Simulation summary

Formula  Space group  Functional  Result
RbAg2CuS2  I4/mmm, tetragonal  PBEsol+D3(BJ)  lowest q = 0 optical phonon frequency ν_opt (minus sign if imaginary) -59.70 cm^-1
BaRuP  P4/nmm  DFT-PBEsol  lowest q = 0 optical phonon frequency ν_opt (minus sign if imaginary) 62.31 cm^-1; basal-plane resistivity due to electron-phonon scattering at room temperature 46.01 μΩ-cm; phonon-induced electrical resistivity in the c direction at room temperature 56.42 μΩ-cm; electron-phonon coupling parameter 0.268; electronic MFP λe (T = 300 K) 5.993 nm